At the HSE06 level, RbKNaLiTe2 [Pmm2] (remark: doubtful) shows a hole mass (harmonic mean over directions) of 0.971 m_e.